First-principles data

tetragonal LaScBi2Al4O12 (#111) was studied in SevenNet-0+D3(BJ) (machine-learned potential), where its heat of formation equals -2.76 eV atom⁻¹.

A neutral vacant gallium site (site 1 of 3) in rhombohedral Ga7Te10 (#155) (calculated in a cell of 34 atoms) was studied in DFT (PBE), where its average displacement of first-nearest-neighbor atoms away from the defect site equals 0.151 Å and its largest displacement of a host atom equals 1.430 Å.

Within HSE06@PBE, the (11-20) surface of CaCdF4 (R-3m) (7.6 Å film) is found to have a theoretical band gap of 6.14 eV.

The (11-20) surface of AgAl (R-3m) (8.9 Å film) was studied in PET-MAD-S 1.6 (machine-learned potential), where its surface energy per unit area equals 1.06 J m⁻².